r2SCAN ΔSCF gives the O interstitial in wurtzite GaN (charge 0, atom: Ga with 1 O at 1.81 Å and 3 N at 1.91 to 1.94 Å, 1.8 Å from the defect) (remark: such values missed their lab check, which had only other elements) a core-level Ga 2p binding-energy shift (relative to the perfect crystal) of 0.03 eV, an initial-state part of the Ga 2p shift (relative to the perfect crystal) of 0.00 eV and a final-state (screening) part of the Ga 2p shift (relative to the perfect crystal) of 0.03 eV. HSE06 ΔSCF on r2SCAN geometries predicts that a Ga atom (neighbours O at 1.82, 1.83, 1.89 and 1.89 Å; nearest metal Zn at 2.89 Å) in amorphous InGaZnO_x (In/Ga/Zn molar ratio 1/3/6) (defect-free, melt-quenched sample 1) (remark: not checked against measurements; a learned potential made the glass) has a core-level Ga 2p binding-energy shift (relative to its element's mean in the defect-free film) of -0.01 eV. LAK ΔSCF on r2SCAN geometries predicts that a Ga atom (neighbours O at 1.87, 1.91, 1.94, 1.96 and 2.05 Å; nearest metal Ga at 2.93 Å; 2.72 Å from the defect) at interstitial H (charge +1; as a hydroxyl; nearest metals Ga at 2.4 Å, Ga at 2.5 Å, Ga at 2.5 Å, Ga at 2.7 Å and Ga at 2.8 Å) in non-crystalline Ga2O3 (remark: not checked against measurements; a learned potential made the glass; without the cell's charged background, about 0.2 eV higher per unit of positive charge) has a core-level Ga 2p binding-energy shift (relative to its element's mean in the defect-free film) of 0.56 eV. LAK ΔSCF on r2SCAN geometries gives a Ga atom (neighbours O at 1.89, 1.92, 1.95 and 2.01 Å; H at 1.67 Å; nearest metal Ga at 3.00 Å; 1.67 Å from the defect) at interstitial H (charge -1; as H on metal; nearest metals Ga at 1.7 Å, Zn at 1.8 Å, Zn at 2.6 Å, In at 3.0 Å and Ga at 3.1 Å) in amorphous InGaZnO4 (cooled at 270 K/ps) (remark: not checked against measurements; a learned potential made the glass; usually not the lowest form at this charge; without the cell's charged background, about 0.2 eV higher per unit of positive charge) a core-level Ga 2p binding-energy shift (relative to its element's mean in the defect-free film) of -0.20 eV.